DFT results

- α′-gallium(III) sulfide (No. 9): full matrix elements in PBEsol, on HSE06's bands electron mobility from full matrix elements 160 cm²/(V s)
- CdGaSbTe (No. 31), temperature: 300, bands: hse06, carriers: electrons, doping: 19: strained cells' levels (r²SCAN, without spin-orbit coupling) electrons' deformation potential 7.1 eV